* Ge2HfO8Zr [C222]: PBEsol density ρ 6.105 g/cm^3, average nearest-neighbour interatomic distance 1.928 Å, lattice parameter a 5.388 Å, cell length b 10.17 Å, lattice parameter c 5.388 Å, average nearest-neighbor distance at the 6-coordinate Ge site 1.925 Å
* B3N4Sc [Pmm2]: PBE+D3(BJ) density ρ 2.607 g/cm^3, average nearest-neighbour interatomic distance 1.501 Å, lattice parameter a 2.633 Å, cell length b 6.040 Å, lattice parameter c 5.344 Å, average nearest-neighbor distance at the 3-coordinate Sc site 1.901 Å
* GaO8Sc3Zn2 [Cm]: PBE density ρ 4.555 g/cm^3, average nearest-neighbour interatomic distance 1.999 Å, lattice parameter a 17.54 Å, cell length b 3.344 Å, lattice parameter c 5.795 Å, lattice parameter β (conventional cell) 96.29 degrees
* Sb2Sn3 [Pn-3m]: PBEsol density ρ 5.669 g/cm^3, average nearest-neighbour interatomic distance 3.055 Å, lattice parameter a 7.056 Å, average nearest-neighbor distance at the 4-coordinate Sn site 3.055 Å
* BaSrBi2Sb2 [Cm]: PBE density ρ 6.547 g/cm^3, average nearest-neighbour interatomic distance 3.269 Å, lattice parameter a 10.18 Å, cell length b 4.447 Å, lattice parameter c 10.21 Å, lattice parameter β (conventional cell) 103.3 degrees
* HfO6Sr2Zr [P4/mmm]: r2SCAN density ρ 6.363 g/cm^3, average nearest-neighbour interatomic distance 2.233 Å, lattice parameter a 4.132 Å, lattice parameter c 8.267 Å, average nearest-neighbor distance at the 12-coordinate Sr site 2.922 Å
* rock-salt titanium nitride, under uniaxial strain of +1% in the [001] direction: PBEsol density ρ 5.484 g/cm^3, average nearest-neighbour interatomic distance 2.100 Å, distance from titanium to the closest atom in its first coordination shell 2.100 Å, longest center-to-vertex distance in the Ti coordination polyhedron 2.124 Å, mean lateral strain ε_lat -0.147 % [lab value: unstrained TiN (face-centred cubic, Fm-3m): density 5.4 g/cm³ (298 K)]
* Na2TaNbO6 [R3]: PBE density ρ 5.629 g/cm^3, average nearest-neighbour interatomic distance 2.026 Å, lattice parameter a 5.544 Å, lattice parameter c 13.82 Å, average nearest-neighbor distance at the 6-coordinate Na site 2.522 Å
* AlAsGa2P2 [Imm2]: PBE density ρ 3.860 g/cm^3, average nearest-neighbour interatomic distance 2.405 Å, lattice parameter a 3.947 Å, cell length b 3.948 Å, lattice parameter c 16.75 Å, average nearest-neighbor distance at the 4-coordinate Al site 2.424 Å
* Mg3S4Se2Zn3 [Cm]: PBEsol density ρ 4.069 g/cm^3, average nearest-neighbour interatomic distance 2.386 Å, lattice parameter a 13.11 Å, cell length b 3.742 Å, lattice parameter c 9.973 Å, lattice parameter β (conventional cell) 112.2 degrees
* Li2NbO6Ta [Pmm2]: PBEsol density ρ 5.163 g/cm^3, average nearest-neighbour interatomic distance 1.934 Å, lattice parameter a 3.913 Å, cell length b 7.826 Å, lattice parameter c 4.030 Å, average nearest-neighbor distance at the 12-coordinate Li site 2.686 Å
* Br4Cu2Hg [I-42m]: r2SCAN density ρ 5.572 g/cm^3, average nearest-neighbour interatomic distance 2.479 Å, lattice parameter a 5.648 Å, lattice parameter c 12.10 Å, average nearest-neighbor distance at the 3-coordinate Br site 2.526 Å